First-principles data

| compound | symmetry | functional | volume [Å³ per atom] |
|---|---|---|---|
| TaNbO5 | #12 | LDA | 13.5 |